First-principles data

Task: estimate the hybrid DFT (HSE06) result for SrLi2SiTe4 in I222.
Answer: average electron effective mass 0.32 m₀